Within r²SCAN, alpha-CoSn3 is found to have a density of 8.16 g cm⁻³, an energy above the convex hull of competing phases of 91 meV atom⁻¹, a cohesive energy of 3.54 eV atom⁻¹ and a D(E_F) of 0.33 per eV per atom.

BaCaCs4H8 in P4/nmm was studied in r²SCAN, where its density equals 3.40 g cm⁻³, its energy above the convex hull of competing phases equals 25 meV atom⁻¹ and its cohesive energy equals 2.23 eV atom⁻¹.